Computed values

compound; space group; case; functional; result
HfTi2Al(112); I4/mmm; -; r2SCAN meta-GGA; E_vac − EF 4.3 eV
MgNbO3(10-17); R3c; -; r2SCAN meta-GGA; surface formation energy 1.3 J/m²
Ca2PbZrO6; R3; -; r2SCAN meta-GGA; E_f -2.7 eV/atom
CsAgBr2; Cmcm; V_{Br}^{0}, Br-rich; r2SCAN+rVV10; energy of formation 2.4 eV